CoNi2S4 (space group I4_1/amd, tetragonal), Fe substitutional on Co, 1 out of 4 by LAK (remark: doubtful: it includes the strain energy of another functional's geometry) => substitution energy 0.55 eV
BaGa2 (space group P4/nmm, tetragonal), Zn substitutional on Ga (site 2 of 2), 1 out of 16 by r2SCAN+D3(BJ)-ATM+SOC (remark: doubtful: it includes the strain energy of another functional's geometry) => substitution energy 0.58 eV
AlInSb2 (space group P-4m2, tetragonal), Si substitutional on Al, -2.25% (001) epitaxial strain, dopant fraction 1/8 by MACE-MPA-0+D3(BJ) (machine-learned potential) => substitution energy 0.94 eV
S2SeSn2Te (space group P3m1, trigonal), Bi substitutional on Te, biaxially strained by +1% in the ordered crystal's own (0001) plane, 1 out of 4 by PET-OMat-S (machine-learned potential) (remark: doubtful: it includes the strain energy of another functional's geometry) => substitution energy 0.16 eV
Al6Co5Ru (space group P4/mmm, tetragonal), Ir substitutional on Co (site 1 of 3), 1 out of 10 by revPBE (remark: doubtful: it includes the strain energy of another functional's geometry) => substitution energy -0.79 eV
S2Se2TaW (space group P-6m2, hexagonal), Sb substitutional on Se, 1 out of 8 by rev-vdW-DF2 => substitution energy 2.17 eV
CGe2Si2Sn (space group P3m1, trigonal), B substitutional on C, 1 out of 4 by r2SCAN+D3(BJ) (remark: doubtful: it includes the strain energy of another functional's geometry) => substitution energy -0.60 eV
ZnGa2O4 (space group I41/amd), Al substituting for Zn, 1 in 4 by PBE (remark: doubtful: it includes the strain energy of another functional's geometry) => substitution energy -1.54 eV
Mo2ReS8Ta (space group Pmm2, orthorhombic), Cl substitutional on S (next to 1 Mo and 2 Ta), 1 out of 16 by PET-OMAD-S (machine-learned potential) (remark: doubtful: it includes the strain energy of another functional's geometry) => substitution energy -0.32 eV
AgGeSc (space group P31m, trigonal), Al substitutional on Ge (next to 6 Ag and 3 Sc), 1 out of 18 by PBEsol => substitution energy 0.34 eV
tungstenite (tungsten disulfide) (space group P6_3/mmc, hexagonal), Cl substitutional on S, +2% (0001) epitaxial strain, dopant fraction 1/16 by LDA (remark: doubtful: it includes the strain energy of another functional's geometry) => substitution energy 1.42 eV
ZnSiN2 (space group R3m), O substituting for N (next to 1 Si), 1 in 14 by PBE => substitution energy -1.99 eV
t-hafnia, Ta substitutional on Hf, +0.5% (001) epitaxial strain, dopant fraction 1/8 by PBEsol (remark: doubtful) => substitution energy 3.75 eV
InMo3Se3 (space group P6_3/m, hexagonal), Bi substitutional on In, 1 out of 4 by PET-OMat-S (machine-learned potential) => substitution energy 1.60 eV
MoSSe3W (space group P3m1, trigonal), I substitutional on Se (site 2 of 3), 1 out of 12 by optB88-vdW (remark: doubtful: it includes the strain energy of another functional's geometry) => substitution energy 1.96 eV
Ga2In2Se3Te (space group P3m1, trigonal), Pb substitutional on In (site 1 of 2), 1 out of 8 by PBE+D3(BJ) => substitution energy 1.18 eV